Simulation summary

| Crystal | Space group | System | Theory | Remark | Result |
|---|---|---|---|---|---|
| zincblende indium monophosphide | F-43m | silicon replacing indium adjacent to a hydrogen interstitial defect, charge +1, spin 1/2, about C3v symmetry, nucleus: In with 4 P at 2.54 to 2.59 Å, 6.86 Å from the atom with the most spin, mean of 3 alike | PBEsol on HSE06 geometries | this charge is never the stable one; the isotropic part lacks core polarization | isotropic part of the ¹¹⁵In hyperfine interaction 131 MHz; ¹¹⁵In dipolar hyperfine coupling T (A∥ = A_iso + 2T) 7.39 MHz |
| monoclinic hafnium(IV) oxide | - | strontium replacing hafnium adjacent to a lithium interstitial defect, charge 0, spin 1/2, about C1 symmetry, nucleus: Hf with 7 O at 2.02 to 2.70 Å and 1 Li at 2.57 Å, 2.7 Å from the atom with the most spin | HSE06 | this charge is never the stable one | spin density integrated over the atom's Voronoi cell -0.013 electrons; p-orbital spin population in the atom's PAW sphere -0.001 electrons; integrated d spin density inside the atomic PAW sphere -0.012 electrons |